Calculated properties

With PW91, we obtain for TaW (space group #65) an average DOS within approximately ±0.2 eV of the Fermi level of 0.755 states/eV per atom and a ⟨vF⟩ of 6.324 10⁵ m/s. Calculations on InGaAlSb3 (space group #156) with DFT-LDA yield a minimum optical phonon frequency ω_min at the Γ point (imaginary modes negative) of 34.59 cm-1. Calculations on Nb2MoRu9 (space group #123) (at 4 GPa) with DFT (PBEsol) yield an average DOS within approximately ±0.4 eV of the Fermi level of 1.021 states/eV per atom. Calculations on InCuH2O2 (space group #115) (at 8 GPa) with BLYP yield a theoretical bandgap energy of 0.00 eV.